{"compound": "rhombohedral MgBi2Te4", "space_group": "R-3m, #166", "system": "atomically thin sheet, 1 monolayer", "method": "GAM", "electron affinity χ [eV]": 3.87}